CdPdAg2 [P4/mmm]
functional: DFT (PBEsol)
remark: doubtful: the cell and its end members may not have kept one structure
energy of mixing from Ag3Cd and Pd3Cd in the Pm-3m structure: -76.53 meV/atom